DFT results

S substituting for Br (S_Br) in rhombohedral RhTe6Br3 (R-3c) (1 out of 12) was studied in rVV10, where its substitution energy E_sub equals 1.47 eV.